At the r²SCAN+U level, Ca₃MgMnO₆ [R3̄c] shows a heat of formation of -2.93 eV atom⁻¹.
At the r²SCAN+rVV10 level, C₁₂H₁₁N₃OS [P1̄] shows a heat of formation of -0.04 eV atom⁻¹.
According to r2SCAN, TiFeRhGa [F4̄3m] has a heat of formation of -0.60 eV atom⁻¹.
According to r2SCAN, RaMg2S3 [Immm] has a heat of formation of -1.87 eV atom⁻¹.
At the r2SCAN level, Y2TaB6 [P6/mmm] shows a heat of formation of -0.71 eV atom⁻¹.
At the r2SCAN level, Rh2Pd2Pt [Cmcm] shows a heat of formation of 0.00 eV atom⁻¹.
At the r²SCAN+U level, Tl₂CuNiCl₆ [I4/mmm] shows a heat of formation of -0.98 eV atom⁻¹.
At the r2SCAN level, Zr₃Fe₄Sn₄ [Pnma] shows a heat of formation of -0.28 eV atom⁻¹.
According to r²SCAN+rVV10, Ho₅Bi₃ [Pnma] has a heat of formation of -0.85 eV atom⁻¹.
At the r2SCAN level, RbBe₂PH₂ [Cmcm] shows a heat of formation of -0.43 eV atom⁻¹.
At the r2SCAN level, Zr₆Cu₅Zn [Immm] shows a heat of formation of -0.14 eV atom⁻¹.
At the r2SCAN level, La2Pd4SbAs3 [P-4m2] shows a heat of formation of -0.96 eV atom⁻¹.
According to r2SCAN, Sr₆PtAg₂N [P2₁/c] has a heat of formation of -0.46 eV atom⁻¹.
According to r2SCAN, BaCu₂GaAl₂ [Cmcm] has a heat of formation of -0.34 eV atom⁻¹.
At the r²SCAN+rVV10 level, CsMnP2Se7 [C2] shows a heat of formation of -0.51 eV atom⁻¹.
At the r²SCAN+U level, Cs3MoF8 [Cmc21] shows a heat of formation of -2.94 eV atom⁻¹.